HISS run on oxygen vacancy in amorphous Ga–Zn–O (Ga:Zn = 1:5), sample #4, 150 atoms (remark: a learned potential made the glass; not checked against measurements; the highest saddle's energy is only estimated) finished: percolation threshold energy for long-range hopping above the most stable site, charge state +2 = 1.69 eV
HSE06 (relaxed in HSE06) run on amorphous InGaZnO4 with an O vacancy, quenched at a rate of 270 K/ps, sample #5, 168 atoms (remark: a learned potential made the glass; not checked against measurements; corrected for the glass's own relaxation; a lower path may be missing) finished: percolation threshold energy for long-range hopping above the most stable site, charge state +2 = 0.97 eV